Calculated properties

gallium(III) molybdate (Ga2Mo3O12) [Pbcn, orthorhombic]; r²SCAN; density: 3.79 g/cm³; energy above competing phases: -5 meV/atom; cohesive energy: 5.41 eV/atom
Lu3Ru4Ge13 [Pm-3n]; GGA-PBEsol; density: 8.90 g/cm³; states at Fermi level: 0.45 per eV per atom
Ti2WO7 [C2/m, monoclinic]; r²SCAN+U; density: 5.13 g/cm³; energy above competing phases: 85 meV/atom
Fe5Co4 [I4/mmm, tetragonal]; r²SCAN; density: 8.33 g/cm³; energy above competing phases: 53 meV/atom; cohesive energy: 4.85 eV/atom; states at Fermi level: 0.43 per eV per atom
HoPSe4 [P-1, triclinic]; r²SCAN+rVV10; density: 5.29 g/cm³; energy above competing phases: -30 meV/atom
MnIn18Ga17As35Se [Pm, monoclinic]; r²SCAN+rVV10; density: 5.48 g/cm³; energy above competing phases: 31 meV/atom; cohesive energy: 3.33 eV/atom; states at Fermi level: 0.00 per eV per atom
CuFeO(PO4) [Pnma, orthorhombic]; r²SCAN+U; density: 4.40 g/cm³; energy above competing phases: -13 meV/atom
SrWN2 [P63/mmc, hexagonal]; r²SCAN; density: 10.12 g/cm³; energy above competing phases: 184 meV/atom; cohesive energy: 5.62 eV/atom